Computed values

[r2SCAN+rVV10] polar o-phase (Pca21) HfO2 (001) film with 6 layers of metal ions and vacuum on both sides, clean slab at -1.5% equibiaxial strain, polar axis along [001], surfaces named for the initial (as-cut) polarization direction (remark: not checked against measurements): energy of the equally strained crystal that it was cut from relative to the bulk monoclinic (P21/c) phase without strain = 69.4 meV per cation
[r2SCAN on r2SCAN+rVV10 geometries] unsupported 8-cation-layer ZrO2 (112) slab cleaved from the tetragonal P42/nmc phase, +1.5% biaxially strained bare slab, indexed to a 3.6 × 3.6 × 5.2 Å cell (remark: not checked against measurements): energy of the equally strained crystal that it was cut from relative to the bulk monoclinic (P21/c) phase without strain = 88.9 meV per cation
[HSE06 on r2SCAN+rVV10 geometries] a free-standing (100) film of 6 cation layers cut from antipolar orthorhombic (Pbca) Hf0.5Zr0.5O2, indexed on a 10.0 × 5.2 × 5.1 Å cell, Hf and Zr in alternate planes, at -3% biaxial strain, bare (remark: not checked against measurements): energy of the equally strained crystal that it was cut from relative to the bulk monoclinic (P21/c) phase without strain = 137.2 meV per cation